Computed values

1. Zr2V2C3 in C2/m, #12, neutral Zr-site vacancy, in the zirconium-rich limit: r2SCAN (remark: ends as V on Zr's site, 4.4 Å from a vacancy of V) E_f 5.73 eV
2. CrFe14Ir in Cmmm, #65, 193Ir Mössbauer spectrum: r2SCAN Ir quadrupole splitting 2.54 mm/s, EFG V_zz (Ir) 16.3 ×10²¹ V/m², EFG asymmetry parameter η at the Ir site 0.24
3. SrPdPtO6 in P312: r2SCAN shifted to the HSE06 gap α_direct at λ = 589 nm 18 per μm
4. La3AlO6 in Cmc2_1, #36, N on the O site, lattice site 4a (0 0.45 0.69), growth environment most favourable for its incorporation: r2SCAN with HSE06 band edges (remark: further charges may be stable) formation energy with the Fermi level at midgap 1.49 eV
5. NiRh4Al3 in P4/mmm, #123: r2SCAN 3d-projected electron count per Ni site in the occupied bands 8.6, barycentre of the filled part of the Ni 3d band referenced to the Fermi energy -2.46 eV, 4d-projected electron count per Rh site in the occupied bands 8.5, barycentre of the filled part of the Rh 4d band referenced to the Fermi energy -3.05 eV, 3p-projected electron count per Al site in the occupied bands 2.1, barycentre of the filled part of the Al 3p band referenced to the Fermi energy -4.33 eV
6. La2MnFe2 in C2/m, #12: r2SCAN T_N 435 K, mean-field transition temperature T_MF 869 K, Θ_CW 471 K
7. CaInMoF6 in P-31c, #163: r2SCAN with spin–orbit coupling anisotropy constant K 0.64 MJ/m³, magnetocrystalline anisotropy (MCA) 0.66 meV per magnetic atom, μ₀H_a 7.7 T, κ (magnetic hardness) 4.27, theoretical maximum energy product 9 kJ/m³
8. Sb(0001) on S-ended Ti2SC(0001) (211 MAX structure): r2SCAN+rVV10 work of interfacial separation per unit area 0.59 J/m2, W_ad (capped at 2γ_metal) 0.47 J/m2, wetting angle θ 0 °
9. NiRh4Ir7 in P-1, #2: r2SCAN EFG asymmetry parameter η at the Ni site 0.21
10. Bi2Sn5S8 in P-3m1, #164, holes: HSE06 with spin–orbit coupling (S²σ/τ)_max at T = 300 K 4.3 ×10¹⁰ W/(m K² s), (S²σ/τ)_max at T = 600 K 12 ×10¹⁰ W/(m K² s), (S²σ/τ)_max at T = 900 K 19 ×10¹⁰ W/(m K² s)
11. BiSb in R3m, #160: r2SCAN+rVV10 energy above the hull (EAH) 0.0 meV atom⁻¹, energy of formation including the spin-orbit interaction 0.023 eV/atom
12. Na5MoO4N in Cmcm, #63, holes: HSE06 with spin–orbit coupling (remark: The holes are so heavy that they may hop rather than move in bands, which the calculation assumes) 900 K Seebeck coefficient when doped to 1e+18 carriers per cubic centimeter 924 μV/K, 900 K Seebeck coefficient when doped to 1e+19 carriers per cubic centimeter 726 μV/K, 900 K Seebeck coefficient when doped to 1e+20 carriers per cubic centimeter 528 μV/K, 900 K Seebeck coefficient when doped to 1e+21 carriers per cubic centimeter 330 μV/K
13. K8I3Br4 in C2/m, #12: r2SCAN+rVV10 computed energy gap 0.44 eV
14. KAuSe5 in Ibam, #72, 197Au Mössbauer spectrum: r2SCAN+rVV10 Au quadrupole splitting -4.54 mm/s, EFG V_zz (Au) -42.7 ×10²¹ V/m², EFG asymmetry parameter η at the Au site 0.07
15. In8Ga5Sn in I-4, #82: r2SCAN energy above the hull (EAH) 109 meV atom⁻¹
16. Ba3MnGe2O8 in P-3m1, #164: r2SCAN with spin–orbit coupling anisotropy constant K 0.0062 MJ/m³, magnetocrystalline anisotropy (MCA) 0.0083 meV per magnetic atom
17. ScPSe2S2 in P-1: r2SCAN+rVV10 and r2SCAN polaron mass for electrons 1.2 m0
18. Cd2SnSiAs4 in I-42m, #121: HSE06 with spin–orbit coupling intrinsic σ/τ along the a axis at 300 K 0.14 ×10¹⁸ per Ω m s, intrinsic σ/τ along the a axis at 600 K 0.79 ×10¹⁸ per Ω m s, intrinsic σ/τ along the a axis at 900 K 2.3 ×10¹⁸ per Ω m s, σ_c/τ (undoped, 300 K) 0.059 ×10¹⁸ per Ω m s, σ_c/τ (undoped, 600 K) 0.43 ×10¹⁸ per Ω m s, σ_c/τ (undoped, 900 K) 1.3 ×10¹⁸ per Ω m s
19. Zr2AuAl2 in C2/m: r2SCAN EFG V_zz (Au) 17.6 ×10²¹ V/m², EFG asymmetry parameter η at the Au site 0.29, Au quadrupolar coupling constant C_Q (absolute value) 233 MHz, max. NQR freq. (Au) 118 MHz
20. Fe2Ni5Pt2 in C2/m: r2SCAN with spin–orbit coupling Fe orbital moment for magnetization along [−0.06 0 1] 0.052 μB, Pt orbital moment for magnetization along [−0.06 0 1] 0.065 μB, Fe orbital moment for magnetization along [1 0 0.95] 0.056 μB, Pt orbital moment for magnetization along [1 0 0.95] 0.066 μB
21. Ti2NiPd9 in P4/mmm: r2SCAN with spin–orbit coupling anisotropy constant K 0.020 MJ/m³, magnetocrystalline anisotropy (MCA) 0.022 meV per magnetic atom
22. Ca2IrIn8 in P4/mmm, #123: r2SCAN Ir quadrupolar coupling constant C_Q (absolute value) 27.5 MHz, max. NQR freq. (Ir) 13.7 MHz
23. Na2AcIrO6 in P2_1/c, #14: r2SCAN EFG V_zz (Ir) 13.1 ×10²¹ V/m², EFG asymmetry parameter η at the Ir site 0.78, Ir quadrupolar coupling constant C_Q (absolute value) 258 MHz, max. NQR freq. (Ir) 141 MHz
24. NbMn2Al5 in I4/mmm, #139: r2SCAN with spin–orbit coupling anisotropy constant K 0.41 MJ/m³, magnetocrystalline anisotropy (MCA) 0.15 meV per magnetic atom, μ₀H_a 2.2 T, κ (magnetic hardness) 1.49, theoretical maximum energy product 46 kJ/m³